DFT results

Q: What does r2SCAN give for a two-dimensional structure of MoSeTe (No. 164) (2 ML)?
A: The conduction band minimum below the vacuum level is 4.42 eV.

Experiment gives AgCl (Fm-3m) an electron affinity of 3 eV.
Task: estimate the HSE06@PBE result for the (001) surface plane of chlorargyrite (AgCl) (8.2 Å slab).
Answer: conduction band minimum below the vacuum level 4.05 eV

Task: estimate the TPSS result for a two-dimensional structure of HfZrSe4.
Answer: conduction band minimum below the vacuum level 5.11 eV

Task: estimate the PBE result for the (11-20) surface of AlBN2 (P3m1) (10.0 Å film).
Answer: conduction band minimum below the vacuum level 2.46 eV